Simulation summary

At the r²SCAN level, Hf₅Te₄ (I4/m) shows a volume of 24.2 Å³/atom.